First-principles data

Ta_Mo defect in a free-standing 2H-MoS$_{2}$ monolayer | r2SCAN+rVV10 (remark: not checked against measurements) | zero-charge formation energy from bcc Ta and bcc Mo metals: -0.35 eV
O_Se–V_Se complex with the vacancy across the layer in free-standing monolayer 2H-WSe$_{2}$ | HSE06 (remark: not checked against measurements) | E$_{form}$ (neutral, O$_{2}$(g) and Se(s) reservoirs): 1.37 eV